monoclinic Rb2Ba3US6 (C2/m, No. 12) by r²SCAN+rVV10 -> nearest neighbours (U–S) 2.74 Å, nearest neighbours (Ba–S) 3.06 Å, nearest neighbours (Rb–S) 3.26 Å
orthorhombic BaNiNp2S4 (Cmcm, No. 63) by r2SCAN -> nearest neighbours (Ni–S) 2.27 Å, nearest neighbours (Np–S) 2.70 Å, nearest neighbours (Ba–S) 3.10 Å
orthorhombic CaZnH4 (Cmcm, No. 63) by r2SCAN -> nearest neighbours (Zn–H) 1.62 Å, nearest neighbours (Ca–H) 2.25 Å
trigonal Y2Mg3Pd4 (P-3m1, No. 164) by r2SCAN -> nearest neighbours (Pd–Pd) 2.72 Å, nearest neighbours (Mg–Pd) 2.78 Å, nearest neighbours (Y–Pd) 2.89 Å
triclinic C11H14CuN4O7 (P-1, No. 2) by r²SCAN+rVV10 -> nearest neighbours (O–H) 0.97 Å, nearest neighbours (N–H) 1.02 Å, nearest neighbours (C–H) 1.08 Å, nearest neighbours (C–O) 1.24 Å, nearest neighbours (C–N) 1.33 Å, nearest neighbours (Cu–N) 1.90 Å
monoclinic SbSe2 (Cm, No. 8) by r²SCAN+rVV10 -> nearest neighbours (Se–Se) 2.37 Å, nearest neighbours (Sb–Se) 2.57 Å
monoclinic KCuMgS2 (P2/c, No. 13) by r2SCAN -> nearest neighbours (Cu–S) 2.13 Å, nearest neighbours (Mg–S) 2.48 Å, nearest neighbours (K–S) 3.27 Å
tetragonal ScZrRh6 (P4/mmm, No. 123) by r2SCAN -> nearest neighbours (Rh–Rh) 2.75 Å, nearest neighbours (Sc–Rh) 2.76 Å, nearest neighbours (Zr–Rh) 2.77 Å
rhombohedral RhPt3Al4 (R3, No. 146) by r2SCAN -> nearest neighbours (Rh–Al) 2.54 Å, nearest neighbours (Pt–Al) 2.56 Å
tetragonal Nb3Ru2 (P4/mmm, No. 123) by r2SCAN -> nearest neighbours (Nb–Ru) 2.73 Å, nearest neighbours (Nb–Nb) 2.79 Å
monoclinic CaEu(OH)2I2 (Cm, No. 8) by r2SCAN -> nearest neighbours (O–H) 0.97 Å, nearest neighbours (Ca–O) 2.30 Å, nearest neighbours (Eu–O) 2.44 Å, nearest neighbours (H–I) 2.97 Å
Ac2MgTiS6 (C2/m) by r2SCAN -> nearest neighbours (Ti–S) 2.42 Å, nearest neighbours (Mg–S) 2.53 Å, nearest neighbours (Ac–S) 2.96 Å
tetragonal Ti2NbPd (P4/mmm, No. 123) by r2SCAN -> nearest neighbours (Ti–Nb) 2.76 Å, nearest neighbours (Ti–Pd) 2.76 Å
Ca2Zn5Ge (Cmcm) by r2SCAN -> nearest neighbours (Zn–Ge) 2.50 Å, nearest neighbours (Zn–Zn) 2.50 Å, nearest neighbours (Ca–Zn) 3.08 Å
tetragonal AgNbF6 (P4_2/mcm, No. 132) by r2SCAN -> nearest neighbours (Nb–F) 1.91 Å, nearest neighbours (Ag–F) 2.39 Å
orthorhombic La4FeSb2S10 (Pbcm, No. 57) by r2SCAN -> nearest neighbours (Fe–S) 2.29 Å, nearest neighbours (Sb–S) 2.46 Å, nearest neighbours (La–S) 2.92 Å
tetragonal CuMnIn2Se4 (I-42m, No. 121) by r²SCAN+rVV10 -> nearest neighbours (Cu–Se) 2.43 Å, nearest neighbours (Mn–Se) 2.53 Å, nearest neighbours (In–Se) 2.67 Å
La8RhGe5 (I-4) by r2SCAN -> nearest neighbours (La–Rh) 2.89 Å, nearest neighbours (La–Ge) 3.05 Å
monoclinic Ga3Al7 (C2/m, No. 12) by r2SCAN -> nearest neighbours (Ga–Al) 2.77 Å, nearest neighbours (Al–Al) 2.81 Å
orthorhombic HfTi2As (Cmcm, No. 63) by r2SCAN -> nearest neighbours (Ti–As) 2.59 Å, nearest neighbours (Hf–As) 2.78 Å
triclinic Tl2UTe2Br2 (P-1, No. 2) by r²SCAN+rVV10 -> nearest neighbours (U–Br) 2.74 Å, nearest neighbours (U–Te) 2.99 Å, nearest neighbours (Tl–Te) 3.27 Å
orthorhombic Sn4Sb3Se (Cmmm, No. 65) by r²SCAN+rVV10 -> nearest neighbours (Sn–Se) 3.02 Å, nearest neighbours (Sn–Sb) 3.03 Å
orthorhombic LiPdCrO4 (Imma, No. 74) by r²SCAN+U -> nearest neighbours (Li–O) 1.96 Å, nearest neighbours (Cr–O) 1.98 Å, nearest neighbours (Pd–O) 2.01 Å
Ba6Rh2Au (P-31m) by r2SCAN -> nearest neighbours (Ba–Rh) 3.06 Å, nearest neighbours (Ba–Au) 3.38 Å
rhombohedral Y3Rh8In (R3m, No. 160) by r2SCAN -> nearest neighbours (Rh–Rh) 2.62 Å, nearest neighbours (Y–Rh) 3.01 Å, nearest neighbours (Rh–In) 3.04 Å
monoclinic SrWF5 (C2/c, No. 15) by r²SCAN+U -> nearest neighbours (W–F) 2.04 Å, nearest neighbours (Sr–F) 2.36 Å
rhombohedral GdSbTe3 (R3m, No. 160) by r²SCAN+rVV10 -> nearest neighbours (Sb–Te) 2.98 Å, nearest neighbours (Gd–Te) 3.01 Å
cubic Ir3Sn7 (Im-3m, No. 229) by r2SCAN -> nearest neighbours (Ir–Sn) 2.76 Å
rhombohedral Y4PdPt2 (R-3m, No. 166) by r2SCAN -> nearest neighbours (Y–Pt) 2.95 Å, nearest neighbours (Y–Pd) 3.01 Å
tetragonal BaPt4Sn2 (I4/mcm, No. 140) by r2SCAN -> nearest neighbours (Pt–Pt) 2.73 Å, nearest neighbours (Pt–Sn) 2.78 Å, nearest neighbours (Ba–Pt) 3.29 Å
monoclinic RbAlThS4 (P2_1/m, No. 11) by r²SCAN+rVV10 -> nearest neighbours (Al–S) 2.20 Å, nearest neighbours (Th–S) 2.79 Å, nearest neighbours (Rb–S) 3.25 Å
orthorhombic La5Ni (Cmcm, No. 63) by r2SCAN -> nearest neighbours (La–Ni) 2.92 Å, nearest neighbours (La–La) 3.40 Å